Calculated properties

Q: What does r²SCAN give for melilite-type Pr2Be2GeO7 (remark: signs depend on the cell's orientation)?
A: The Pockels coefficient (r63) is -0.19 pm/V and the Pockels coefficient (r41) is -0.09 pm/V.

Q: What does r²SCAN give for ZnS in P3m1 (remark: signs depend on the cell's orientation)?
A: The Pockels coefficient (r33) is -2.07 pm/V, the Pockels coefficient (r13) is 1.01 pm/V, the Pockels coefficient (r51) is 1.01 pm/V and the Pockels coefficient (r22) is 0.89 pm/V.

Q: What does r²SCAN give for Ag2In2SiS6 in Cc (remark: signs depend on the cell's orientation)?
A: The Pockels coefficient (r11) is -2.60 pm/V, the Pockels coefficient (r42) is -2.09 pm/V, the Pockels coefficient (r53) is 1.23 pm/V, the Pockels coefficient (r31) is 1.23 pm/V, the Pockels coefficient (r23) is -1.05 pm/V and the Pockels coefficient (r13) is -1.00 pm/V.

Q: What does r²SCAN give for Ru2As3P in Pm (remark: signs depend on the cell's orientation)?
A: The Pockels coefficient (r42) is -0.34 pm/V, the Pockels coefficient (r13) is -0.34 pm/V, the Pockels coefficient (r53) is 0.14 pm/V and the Pockels coefficient (r51) is -0.07 pm/V.